Computed values

| compound | space group | method | volume [Å³ per atom] |
|---|---|---|---|
| ordered Cd<sub>0.5</sub>Zn<sub>0.5</sub>S | P-4m2 | r²SCAN+rVV10 | 22 |
| Ga<sub>5</sub>CoNp | P4/mmm | r²SCAN | 17 |